tetragonal Ga4NiLa2Ge2 (space group I4/mmm, No. 139)
functional: MACE-MPA-0 (machine-learned potential)
VRH shear modulus G: 37.81 GPa
Hill Young's modulus E_H: 95.03 GPa
C11: 113.7 GPa
C12: 48.00 GPa
C13: 34.31 GPa
C33: 125.4 GPa

triclinic C4H8N3O4As (space group P1, No. 1)
functional: r2SCAN+D3(BJ)
remark: doubtful
b: 6.389 Å

Al7P2As3Bi2 (space group R3m), +1.6% biaxial strain in the (0001) plane
functional: SevenNet-0 (machine-learned potential)
E_strain: 3.592 meV atom⁻¹
mean in-plane normal stress in the tension-positive convention: 1.453 GPa

tetragonal Cu5TaTi4 (space group P4/mmm, No. 123)
functional: PET-OMat-S (machine-learned potential)
remark: without LO-TO splitting
highest-frequency Γ mode without LO–TO splitting: 222 1/cm

cubic HfScSrBaO6 (space group F-43m, No. 216)
functional: HSE
density of states within about 0.2 eV of the Fermi energy: 0.479 states/eV per atom
VRH shear modulus G: 81.51 GPa
Hill Young's modulus E_H: 206.4 GPa
C11: 285.8 GPa
C12: 77.99 GPa
C44: 69.25 GPa

monoclinic MnCuNaSe2 (space group Cm, No. 8), +1.6% (001) biaxial strain, out-of-plane dimension fixed
functional: r²SCAN
remark: doubtful
hole effective mass (harmonic mean over directions): 0.466 m_0

TlSe-type In0.5Ga0.5Se, P4/ncc before relaxation
functional: HSE03
density of states within about 0.4 eV of the Fermi energy: 0.118 states/eV per atom

orthorhombic Co2Mo3Fe9 (space group Amm2, No. 38), at 15 gigapascals
functional: r²SCAN
remark: doubtful
cell volume per atom: 12 Å3/atom

hexagonal NiRh3 (space group P6_3/mmc, No. 194), at 8 gigapascals
functional: PBEsol+SOC
net magnetic moment μ: 0.6 Bohr magnetons per atom

rock-salt SnP
functional: AM05
density of states within about 0.2 eV of the Fermi energy: 0.320 states/eV per atom
average Fermi velocity: 13.93 10⁵ m/s

triclinic FeAlAg2Cl6I2 (space group P1, No. 1), in the ferromagnetic phase
functional: B1WC
theoretical bandgap: 2.2 eV

wurtzite CdO (space group P6_3mc, No. 186), hexagonal wurtzite as starting point
functional: LDA
VRH shear modulus G: 15.17 GPa
Hill Young's modulus E_H: 43.57 GPa
C11: 152.5 GPa
C12: 121.9 GPa
C13: 104.5 GPa
C33: 107.6 GPa

MgB2GeO6 (space group R-3), +4.5% shear strain between [1-100] and [0001]
functional: G0W0+BSE
E_b^exc of the direct-exciton ground state: 0.862 eV
spectral position of the lowest-energy bright exciton: 6.912 eV
RI at 589 nm (incl. excitons): 1.796

orthorhombic Pt3CoFe2 (space group Cmmm, No. 65), at 10 gigapascals
functional: r²SCAN
lattice parameter a: 3.782 Å
b: 11.38 Å
unit-cell parameter c: 7.360 Å
D_calc: 15.86 g/cm^3
mean nearest-neighbour (NN) spacing: 2.627 Å
d_min(Pt–first shell): 2.615 Å

Ba3In2O6 (space group I4/mmm), -1.6% biaxial strain in the (001) plane
functional: GGA-PBEsol
median energy of optical transitions: 7.424 eV
E_strain: 6.177 meV atom⁻¹
mean in-plane normal stress in the tension-positive convention: -3.507 GPa

rhombohedral CGa4Cl6O (space group R3m, No. 160), at 1 gigapascals
functional: GW (G0W0 from HSE06)
theoretical bandgap: 4.9 eV